crystal  space group  case  theory  remark  specific surface energy [J/m2]
CdZnSeTe  P3m1  (11-20) slab, 8.7-Å-thick slab  PBE  -  0.2
Ga3AlAs4  Cm  (010) slab, 10.2-Å-thick slab  PW91  doubtful: it includes the strain energy of another functional's geometry  0.6